Calculated properties

When Ba3Pd2Bi7 (Cmmm) is calculated with r2SCAN+rVV10, the L* value is 79, the a* is 1, the CIELAB b* is 3 and the C* is 3.
We ran HSE06 hybrid DFT on CaGe₇N₁₀ (#7) and found that its calculated band gap is 3.66 eV.